Calculated properties

With r2SCAN+SOC, we obtain for a tetragonal Pt4BaSi4(001) slab (I4/m, #87) (t_film = 4.6 Å) a work function of 4.87 eV.